* PdCo (Fd-3m, #227): MEAM (force field) energy relative to the R-3m order 8.130 meV/atom
* Ti3Si5C8 (P-4), on the lattice of Zr3Si5C8: rSCAN computed band gap 1.41 eV
* ZnCdSn2O6 (Cm), on the lattice of ZnCuSn2O6: PBE computed smallest direct gap 1.405 eV
* ZnSn4Te5 (I4/mmm, #139): MACE-MPA-0 (machine-learned potential) elastic constant C44 11.24 GPa, Poisson's ratio (Hill average) 0.281, longitudinal speed of sound in a polycrystal 3.131 km/s, transverse speed of sound in a polycrystal 1.729 km/s, elastic Debye temperature 182.3 K